VN [P-6m2, no. 187], Ge solute, element-rich limits at μ_i = μ_i(pure element) or where a vacancy formation energy reaches zero, other compounds neglected / DFT (r2SCAN) (remark: this method missed its lab check; this route is in doubt) / equilibrium E_a for V-vacancy-assisted diffusion from the ground-state site, V-rich: 7.39 eV / equilibrium activation energy Q for diffusion via N vacancies in the V-rich limit, measured from its lowest-energy site: 4.32 eV / equilibrium activation energy Q for diffusion via V vacancies in the N-rich limit, measured from its lowest-energy site: 4.03 eV / N-rich equilibrium activation enthalpy of diffusion via V_N, with its most stable site as the zero of energy: 11.80 eV
monoclinic Ga2O3, substitutional vanadium on the Ga site, charge +1, spin 1/2, on the Ga site with 6 O at a mean 2.00 Å, about Cs symmetry, nucleus: V with 6 O at 1.87 to 2.07 Å, part of the defect and with the most spin / PBEsol on HSE06 geometries / Voronoi atomic spin population ρ: 0.956 electrons
Ag/m-HfO2(-111) (single adatom, clean surface) / transition-state theory on HSE06//r2SCAN+rVV10 with r2SCAN+rVV10's prefactor (remark: the same calculation in r2SCAN+rVV10 missed its lab check on barriers) / single-path hopping rate in the second most favourable direction at 25 °C: 1.1e+09 s⁻¹ / single-path hopping rate in the second most favourable direction at 100 °C: 5.2e+09 s⁻¹ / single-path hopping rate in the second most favourable direction at 250 °C: 3.2e+10 s⁻¹ / single-path hopping rate in the second most favourable direction at 400 °C: 8.8e+10 s⁻¹
H2O2 oxidation of the Si–H bond of the Si model cluster Si(SiH3)3–H in water, with 4 extra water molecules treated explicitly, 1 mol L⁻¹ etchant, oxidation via a multistep mechanism / ωB97M-V/C-PCM//B3LYP-D4 (remark: this method missed its lab check) / Gibbs free energy of association of the separated reactants into the reactant complex at 25 °C: 38.8 kJ/mol / Gibbs free energy difference ΔG at 25 °C of transition state 1 (Si-O formation accompanied by H transfer) with respect to the sum of the isolated reactants: 118.3 kJ/mol / ΔG of the adduct intermediate with respect to the separate reactants at 25 °C: 114.7 kJ/mol / G_rel of TS2 (H–O formation, Si–H and O–O scission, 25 °C, zero at isolated reactants): 148.5 kJ/mol / relative Gibbs energy of the post-reaction complex (25 °C, separated reactants as zero): -372.2 kJ/mol
HfZrO4 [Pc], F on O's site, on the O site with 1 Hf + 2 Zr neighbours at a mean 2.11 Å, net spin 0 μB at charge +1 and 1 μB at charge 0, in a metastable form at charge +1 / r2SCAN + one-dimensional multiphonon theory with HSE06 coupling (remark: from an extrapolated curve; such values missed their lab check badly, and real capture can be far faster) / electron capture cross section by direct multiphonon emission at 300 K for the defect in charge state +1: 3e-15 cm²
CH2CHCHCH on Ir(100) / rev-vdW-DF2 / net adsorbate charge (Bader partitioning of the electron density): -0.28 e / work function change upon adsorption at one adsorbate per 1.19 nm²: -0.69 eV / highest harmonic wavenumber of the adsorbate: 3029 cm⁻¹
amorphous In-Ga oxide (In:Ga = 3:1), In atom (bonded to 5 O; to 6 O without the defect; 3.23 Å from the defect) at interstitial H (charge +1; as a hydroxyl; nearest metals In at 2.6 Å, In at 2.6 Å, In at 2.6 Å, In at 2.8 Å and In at 3.2 Å) / HSE06 on r2SCAN geometries (remark: such values missed their lab check, which had only other elements; a learned potential made the glass; includes a lasting rearrangement of the glass) / C_Q (e²qQ/h) of ¹¹⁵In: -378 MHz
α-cristobalite SiO2(101) surface with 4.9 Cl atoms per nm², one impact of a neutral 25 eV Ar atom, normal incidence, aimed 0.1 Å from the highest Si atom, on a line passing 0.79 Å from an Cl 1.9 Å above the top and 0.10 Å from an Si at the top, slab at 0 K, depths below the host's highest atom, negative above it / r2SCAN molecular dynamics (remark: one trajectory, not a mean) / kinetic energy (KE) of the substrate atoms at a simulation time of 40.1 fs: 15.57 eV / kinetic energy (KE) of the substrate atoms at a simulation time of 51 fs: 13.41 eV / kinetic energy (KE) of the substrate atoms at a simulation time of 74.7 fs: 7.58 eV / kinetic energy (KE) of the substrate atoms at a simulation time of 131 fs: 8.75 eV / kinetic energy (KE) of the substrate atoms at a simulation time of 242 fs: 7.77 eV / kinetic energy (KE) of the substrate atoms at a simulation time of 315.5 fs: 5.96 eV
HfO2/SiO2 on Si(110), Hf atom (bonded to 6 O at 1.97 to 2.34 Å and 1 H at 2.03 Å; bonded to the added H; 1.2 Å into the amorphous HfO2 from the SiO2/HfO2 interface nearest the channel's lower face) at interstitial H (charge -1; 0.6 Å into the amorphous SiO2 from the SiO2/HfO2 interface nearest the channel's lower face) in a stack / r2SCAN ΔSCF on HSE06 geometries (remark: atoms' shifts narrowly missed their lab check; one small model of the interface; a final state kept from drawing electrons into an empty level; the frozen core made Hf's shifts 21% too large in test molecules) / ΔE_B(Hf 4f) referenced to the average line position inside the a-HfO2 layer without the defect: -0.56 eV
α-Ga2O3:H (R-3c) with H_O on 2.08% of O sites, 1.3×10²¹ cm⁻³, periodic charge-neutral doping, pristine r2SCAN lattice constants, SOC not included / LAK on r2SCAN geometries (remark: not checked against measurements) / height of the Fermi level above the conduction band bottom in the undoped crystal with the same free-electron density and a uniform neutralising background: 1.261 eV
gas-phase reaction MoO2(acac)2 + cyclo[NHSiH2NHSiH2] → MoO(cyclo[NSiH2NHSiH2])(acac)2(OH), second reactant: a molecular model of a silazane ring of two Si; surface modeled: silicon nitride; acac: acetylacetonate / PBE0-D3(BJ)//ωB97X-D3(BJ) (ωB97X-V for some structures) (remark: not checked against measurements; a structure keeps a stray imaginary mode) / enthalpy change from reactants to products at 298 K: 6.8 kJ/mol
splitting of surface-bound SiHCl3 into adsorbed SiCl3 and one hydrogen adatom on the silicon-terminated (112) face of tetragonal MoSi2 precovered with 14.5 fluorine atoms per square nanometer, cell cross-section 1.24 nm^2 / harmonic transition-state theory on rev-vdW-DF2 (remark: this method missed its lab check on clean surfaces' barriers; the layer has a lower arrangement that the search missed; the surface itself rearranges; the layer rearranges into a higher form than its reference, and a lower one may exist; may include a further rebuilding of the surface; may be too fast, as any rise to the separated fragments isn't counted) / log10 of the reactive sticking probability at 300 °C, assuming no blocking by the layer: -14.8